First-principles data

| formula | symmetry | system | functional | DOS within ~0.4 eV of EF [states/eV per atom] | spin polarisation in the vicinity of the Fermi level [%] | largest on-site spin moment [μ_B] | ΔE vs. the calculation with initially parallel spins [meV per Mn atom] |
|---|---|---|---|---|---|---|---|
| MnAuSe4 | #10 | up-up-down spin configuration | DFT-PBEsol | 0.475 | -11.13 | 2.249 | 65.09 |